First-principles data

When the reaction Al(CH3)3(g) → Al(CH3)2* + CH3* (dissociative adsorption) at two neighbouring atoms of a step's edge (bare C and bare C) on bilayer-stepped 4H-SiC(0001), otherwise H-saturated (2.62 nm² surface cell) is calculated with r2SCAN+rVV10, the length of the new Al-C bond in the product is 2.02 Å and the length of the new C-C bond in the product is 1.56 Å.